With HSE, we obtain for the oxygen jump along Si(II)–O–Si(IV) at the interface between Si(001) and SiO2 at a strain of +7.5% (model B, across 32, Si–O–Si bond angle 168°) a net energy change on hopping of -0.000100 eV and a migration energy of 2.23 eV.
Calculations on boron migrating across the O–Si(IV)–O unit around site 14 (120° and 162° Si–O–Si bridges) in SiO2 glass with a single oxygen vacancy and an applied strain of +5.0% with PET-MAD (a learned potential) yield a net energy change on hopping of -1.44 eV and a migration energy of 0.705 eV.
With HSE, we obtain for Se diffusing via the O-Si⁴⁺-O path in a-SiO2 strained by -2.1% (model B, site 47, Si-O-Si bond angles of 129° and 137°) a net energy change on hopping of 1.07 eV and a migration energy of 1.44 eV.
Calculations on P hopping along Si²⁺-S(for O)-Si⁴⁺ at a Si(001)/SiO2 interface, model B (across 29: Si-O-Si 160°) with charge +1 with r2SCAN (VASP, on a learned potential's structure) yield a net energy change on hopping of -0.409 eV and a migration energy of 0.252 eV.
Calculations on Si migration along O-Si⁴⁺-O in amorphous SiO2 under +1.5% strain (model E, around site 25, Si-O-Si angles 120° and 124°) with HSE06 (VASP, on relaxed structures, test path: True) yield a net energy change on hopping of 0.514 eV and a migration energy of 1.64 eV.
With PET-MAD (a learned potential), we obtain for As hopping along Si⁰-Si³⁺-O at a Si(001)/SiO2 interface, model A (entry 5: Si-Si 2.33 Å, Si-O-Si 131°) a net energy change on hopping of 2.73 eV and a migration energy of 2.74 eV.
With PET-MAD (a learned potential), we obtain for Ge hopping along O-Si⁴⁺-O in amorphous SiO2, model G (around 77: Si-O-Si 133° and 142°) a net energy change on hopping of 0.299 eV and a migration energy of 1.79 eV.
With PET-MAD (a learned potential), we obtain for Si hopping along Si⁰-C(for Si³⁺)-O at a Si(111)/SiO2 interface, model A (entry 30: Si-Si 2.39 Å, Si-O-Si 136°) at +1.4% strain a net energy change on hopping of -1.15 eV and a migration energy of 0 eV.
With PET-MAD (a learned potential), we obtain for Pd hopping along Si⁰-Si¹⁺-CH2(for O) at a Si(111)/SiO2 interface, model A (entry 62: Si-Si 2.39 Å, Si-O-Si 147°) with charge -1 a net energy change on hopping of 1.86 eV and a migration energy of 2.29 eV.
With PET-MAD (a learned potential), we obtain for antimony diffusion via the Si²⁺–O–Si⁴⁺ bridge (across site 30, ∠Si–O–Si = 160°) in Si(001)/SiO2 interface model B strained by +6.0% a net energy change on hopping of 0.766 eV and a migration energy of 0.818 eV.
Calculations on the Te jump along the Si(IV)–N–Si(IV) linkage with N in place of O in a-SiO2 model B (across no. 1, θ(Si–O–Si) = 114°) with PET-MAD (a learned potential) yield a net energy change on hopping of 0.0409 eV and a migration energy of 0.701 eV.
With PET-MAD (a learned potential), we obtain for P hopping along Si⁰-Si²⁺-O at a Si(110)/SiO2 interface, model A (entry 40: Si-Si 2.33 Å, Si-O-Si 145°) with charge +1 a net energy change on hopping of -0.871 eV and a migration energy of 0.461 eV.
With PET-MAD (a learned potential), we obtain for S hopping along Si¹⁺-Si¹⁺-O at a Si(110)/SiO2 interface, model D (entry 17: Si-Si 2.40 Å, Si-O-Si 128°) at +4.0% strain a net energy change on hopping of 2.37 eV and a migration energy of 3.62 eV.
Calculations on C hopping along O-Si⁴⁺-O at a Si(001)/SiO2 interface, model A (around 31: Si-O-Si 161° and 148°) at -2.5% strain with HSE06 (CP2K, on a learned potential's structure) yield a net energy change on hopping of -0.824 eV and a migration energy of 1.83 eV.
Calculations on O hopping along Ge(for Si³⁺)-CH2(for O)-Si⁴⁺ in amorphous SiO2 with an oxygen vacancy (across 42: Si-O-Si 155°) with HSE06 (CP2K, on relaxed structures, test path: True) yield a net energy change on hopping of -0.759 eV and a migration energy of 1.82 eV.
With r2SCAN (VASP, relaxed), we obtain for N hopping along Si⁰-Si²⁺-CH2(for O) at a Si(110)/SiO2 interface, model A (entry 70: Si-Si 2.40 Å, Si-O-Si 157°) at +4.4% strain with charge -1 a net energy change on hopping of 1.05 eV and a migration energy of 2.98 eV.
With HSE, we obtain for palladium migration via Si³⁺–Si³⁺–O in Si(001)/SiO2 interface model B (entry 1, d(Si–Si) = 2.26 Å, ∠Si–O–Si = 123°) a net energy change on hopping of 1.64 eV and a migration energy of 1.68 eV.
With PET-MAD (a learned potential), we obtain for the O–Si⁴⁺–O migration pathway of nitrogen around site 40 at the interface between Si(111) and SiO2 (model A, Si–O–Si angles of 162° and 120°) a net energy change on hopping of 0.875 eV and a migration energy of 2.22 eV.
Calculations on O diffusion in a-SiO2 via the NH–Ge–CH2 path with Ge replacing Si⁴⁺ and both end groups replacing O (model B, around 1, ∠Si–O–Si = 117° and 130°, ε = -2.1%) with HSE yield a net energy change on hopping of -1.44 eV and a migration energy of 2.82 eV.
With PET-MAD (a learned potential), we obtain for the O migration path Sn(on Si0)-Si2+-CH2(on O) (SiO2/Si(001) interface, model A, entry #7, Si-Si = 2.40 Å, Si-O-Si = 136 deg) a net energy change on hopping of 1.41 eV and a migration energy of 3.12 eV.
Calculations on O hopping along Si¹⁺-CH2(for O)-Si³⁺ at a Si(001)/SiO2 interface, model B (across 31: Si-O-Si 167°) at +7.0% strain with HSE yield a net energy change on hopping of -0.381 eV and a migration energy of 3.02 eV.
With PET-MAD (a learned potential), we obtain for N hopping along Ge(for Si¹⁺)-B(for O)-Ge(for Si³⁺) at a Si(001)/SiO2 interface, model B (across 31: Si-O-Si 167°) at +8.5% strain a net energy change on hopping of -0.544 eV and a migration energy of 1.74 eV.
Calculations on B hopping along O-Si⁴⁺-NH(for O) at a thick rough Si(001)/SiO2 interface, model C (around 15: Si-O-Si 134° and 142°) with charge +1 with PET-MAD (a learned potential) yield a net energy change on hopping of 0.220 eV and a migration energy of 2.98 eV.
Calculations on Zn hopping along Si⁴⁺-O-Si⁴⁺ in amorphous SiO2, model B (across 33: Si-O-Si 140°) at +6.0% strain with HSE yield a net energy change on hopping of 0.107 eV and a migration energy of 2.91 eV.